| compound | case | method | average length of bonds to F [Å] |
|---|---|---|---|
| tetragonal (P42/nmc) ZrO2 with Gd on 12.5% of the cation sites and F on 6.25% of the anion sites | stress-free, one quasi-random Zr28Gd4O60F4 cell | r²SCAN+rVV10 | 2.204 |